## SiTe (R3m)
r2SCAN+rVV10 results
calculated bandgap: 0.00 eV
experimental value: SiTe (amorphous): optical gap 1.24 eV (mobility edge to mobility edge transition, pump-probe reflectivity)

## monoclinic CuAl (001) on top of cubic TiPtSn (100), coincidence cell 2
r2SCAN+rVV10 with HSE06 band edges results
remark: this method failed a lab check: a barrier's change between two metals on one substrate
n-type SBH: 0.612 eV
p-type SBH: 0.593 eV